α-quartz SiO2 (P3221), F on O's site next to Hf on Si's site, net spin 0 μB at charge +1 and 1 μB at charge 0, in a metastable form at charge 0 by HSE (remark: it has rearranged away from the named sites; one charge is never the lowest (negative U); one vibration describes it poorly; from an extrapolated curve; such values missed their lab check) => Huang-Rhys parameter for charge state 0, from the relaxed geometry of charge state +1 100
anatase titania (I4_1/amd), titanium vacancy defect (Vac_{Ti}), total magnetic moment 0 μB for q = -2 and 1 μB for q = -3, metastable configuration at q = -2 by DD-r²SCAN (remark: one charge is never the lowest (negative U); a lower electronic state was found; one vibration describes it poorly; such values missed their lab check) => Huang-Rhys parameter for charge state -2, from the relaxed geometry of charge state -3 27, ħΩ (charge -2, -2/-3 configuration coordinate) 84 meV, ħΩ (charge -3, -2/-3 configuration coordinate) 40 meV
monoclinic gallia, vacancy–nitrogen defect pair (Vac_{O}–N_{O}), at O sites with 3 Ga neighbors (average 1.91 Å) and 4 Ga neighbors (average 2.01 Å), spin moment 0 μB in the +1 charge state and 1 μB in the 0 charge state, with the +1 charge state in a metastable structure by r²SCAN (remark: one charge is never the lowest (negative U); one vibration describes it poorly; such values missed their lab check) => Huang-Rhys parameter for charge state +1, from the relaxed geometry of charge state 0 84, ħΩ (charge +1, +1/0 configuration coordinate) 17 meV, ħΩ (charge 0, +1/0 configuration coordinate) 23 meV
monoclinic HfO2 (P21/c), La on Hf's site next to interstitial Cu, net spin 1 μB at charge +1 and 0 μB at charge 0 by r²SCAN (remark: one vibration describes it poorly; such values missed their lab check) => Huang-Rhys parameter for charge state +1, from the relaxed geometry of charge state 0 61, ħΩ (charge +1, +1/0 configuration coordinate) 22 meV, Huang-Rhys parameter for charge state 0, from the relaxed geometry of charge state +1 62, ħΩ (charge 0, +1/0 configuration coordinate) 18 meV, full width at half maximum of the emission band at 0 K for electron capture at charge +1 0.42 eV
alpha-gallium(III) nitride, calcium–beryllium defect pair (Ca_{Ga}–Be_{Ga}), spin magnetic moments of 0 and 1 μB in charge states 0 and -1, respectively by DD-r²SCAN (remark: one vibration describes it poorly; from an extrapolated curve; such values missed their lab check) => Huang-Rhys parameter for charge state 0, from the relaxed geometry of charge state -1 26, Huang-Rhys parameter for charge state -1, from the relaxed geometry of charge state 0 64
β-trisilicon tetranitride, oxygen–oxygen defect pair (O_{i}–O_{N}), N site type: 3 × Si at mean 1.74 Å, spin polarization 1 μB at q = -2 and 0 μB at q = -3 by r²SCAN (remark: one charge is never the lowest (negative U); one vibration describes it poorly; such values missed their lab check) => Huang-Rhys parameter for charge state -2, from the relaxed geometry of charge state -3 34, ħΩ (charge -2, -2/-3 configuration coordinate) 48 meV, Huang-Rhys parameter for charge state -3, from the relaxed geometry of charge state -2 37, ħΩ (charge -3, -2/-3 configuration coordinate) 41 meV, FWHM at 0 K of the luminescence from hole capture by a centre of charge -3 0.50 eV
4H-carborundum, silicon–magnesium defect pair (Si_{C}–Mg_{Si}), on the quasi-cubic site of C and the quasi-cubic site of Si, net spin 1 μB at charge +3 and 2 μB at charge +2 by r²SCAN (remark: it has rearranged away from the named sites; one charge is never the lowest (negative U); one vibration describes it poorly; such values missed their lab check) => Huang-Rhys parameter for charge state +3, from the relaxed geometry of charge state +2 19, ħΩ (charge +3, +3/+2 configuration coordinate) 19 meV, Huang-Rhys parameter for charge state +2, from the relaxed geometry of charge state +3 25, ħΩ (charge +2, +3/+2 configuration coordinate) 23 meV, full width at half maximum of the emission band at 0 K for electron capture at charge +3 0.29 eV, FWHM at 0 K of the luminescence from hole capture by a centre of charge +2 0.27 eV
bixbyite In2O3 (Ia-3), Te on O's site, net spin 0 μB at charge +6 and 1 μB at charge +5, in a metastable form at charge +6 by DD-r²SCAN (remark: it has rearranged away from the named sites; a lower state was found; one charge is never the lowest (negative U); an unsure charge correction; one vibration describes it poorly; such values missed their lab check) => Huang-Rhys parameter for charge state +6, from the relaxed geometry of charge state +5 51, ħΩ (charge +6, +6/+5 configuration coordinate) 30 meV, ħΩ (charge +5, +6/+5 configuration coordinate) 25 meV
hafnon (hafnium orthosilicate), nitrogen replacing oxygen (N_{O}), spin magnetic moments of 0 and 1 μB in charge states +1 and 0, respectively by DD-r²SCAN (remark: one charge is never the lowest (negative U); the same atoms are lower as another defect; the spin is unsure; a lower electronic state was found; one vibration describes it poorly; such values missed their lab check) => Huang-Rhys parameter for charge state +1, from the relaxed geometry of charge state 0 31, ħΩ (charge +1, +1/0 configuration coordinate) 70 meV, Huang-Rhys parameter for charge state 0, from the relaxed geometry of charge state +1 140, ħΩ (charge 0, +1/0 configuration coordinate) 36 meV, full width at half maximum of the emission band at 0 K for electron capture at charge +1 0.86 eV
α-quartz germanium oxide, fluorine replacing oxygen (F_{O}), spin magnetic moments of 0 and 1 μB in charge states +1 and 0, respectively by DD-r²SCAN (remark: one charge is never the lowest (negative U); one vibration describes it poorly; such values missed their lab check) => Huang-Rhys parameter for charge state +1, from the relaxed geometry of charge state 0 90, ħΩ (charge +1, +1/0 configuration coordinate) 28 meV, ħΩ (charge 0, +1/0 configuration coordinate) 22 meV, FWHM at 0 K of the luminescence from hole capture by a centre of charge 0 0.57 eV
wurtzite beryllia (P6_3mc), oxygen vacancy defect (Vac_{O}), total magnetic moment 1 μB for q = -3 and 0 μB for q = -4, metastable configuration at q = -3 by HISS (remark: one charge is never the lowest (negative U); the same atoms are lower as another defect; an unsure charge correction; one vibration describes it poorly; such values missed their lab check) => Huang-Rhys parameter for charge state -3, from the relaxed geometry of charge state -4 24, ħΩ (charge -3, -3/-4 configuration coordinate) 77 meV, Huang-Rhys parameter for charge state -4, from the relaxed geometry of charge state -3 20, ħΩ (charge -4, -3/-4 configuration coordinate) 62 meV
zinc-blende ZnSe (F-43m), vacancy of Zn, net spin 0 μB at charge 0 and 1 μB at charge -1, in a metastable form at charge -1 by DD-r²SCAN (remark: one vibration describes it poorly; from an extrapolated curve; such values missed their lab check) => Huang-Rhys parameter for charge state 0, from the relaxed geometry of charge state -1 33
bixbyite yttrium(III) oxide, yttrium vacancy defect (Vac_{Y}), Y site type: 6 × O at mean 2.28 Å, spin polarization 0 μB at q = -1 and 1 μB at q = -2, metastable minimum used for q = -2 by HISS (remark: one charge is never the lowest (negative U); a lower electronic state was found; one vibration describes it poorly; such values missed their lab check) => Huang-Rhys parameter for charge state -1, from the relaxed geometry of charge state -2 30, ħΩ (charge -1, -1/-2 configuration coordinate) 118 meV, ħΩ (charge -2, -1/-2 configuration coordinate) 42 meV